DFT results

[DD-PBE0 on HSE06 geometries] 4H-carborundum, complex formed by substitutional B on the Si site and substitutional Al on the Si site, 4H polytype, charge -1, spin 1/2, on the hexagonal site of Si and the quasi-cubic site of Si, about Cs symmetry, nucleus: Si with 4 C at 1.86 to 1.89 Å, 1.86 Å from the atom with the most spin (remark: the isotropic part lacks core polarization): isotropic ²⁹Si hyperfine coupling a = 24.1 MHz, axial ²⁹Si hyperfine coupling b (A∥ = a + 2b) = 0.53 MHz
[r²SCAN on HSE06 geometries] diamond cubic elemental silicon (Fd-3m, #227), complex formed by the Cr interstitial and Ga at a substitutional site, charge +1, spin 2, about Cs symmetry, nucleus: Si with 4 Si at 2.33 to 2.42 Å and 1 Cr at 2.52 Å, 2.52 Å from the atom with the most spin, mean of 2 alike (remark: the isotropic part lacks core polarization): isotropic ²⁹Si hyperfine coupling a = 7.57 MHz, axial ²⁹Si hyperfine coupling b (A∥ = a + 2b) = 1.15 MHz
[PBEsol on HSE06 geometries] alpha-quartz SiO2 (P3221), Ga on Si's site next to Mg on Si's site, charge 0, spin 1/2, about C1 symmetry, nucleus: Si with 4 O at 1.56 to 1.66 Å, 4.26 Å from the atom with the most spin (remark: the isotropic part lacks core polarization): isotropic ²⁹Si hyperfine coupling a = -1.31 MHz, axial ²⁹Si hyperfine coupling b (A∥ = a + 2b) = -0.31 MHz